{"formula": "Ir", "sg": "Fm-3m", "case": "decohesion at a (111) layer of hafnium atoms substituting for iridium, 3.91 Hf per nm² or 1 per 4 primitive cells of the plane, neutral cell, cut between atomic planes 2.22 Å apart", "xc": "RPBE on rescaled r²SCAN geometries", "remark": "not checked against measurements", "change in the work of rigid separation from the pure host value, per hafnium atom [eV]": 0.18, "rigid-block cohesive strength estimated at the separation of maximum traction in r2SCAN [GPa]": 35.8, "relative change in maximum cleavage stress with respect to the pristine crystal, estimated at the separation where the r²SCAN traction peaks [%]": -4.2}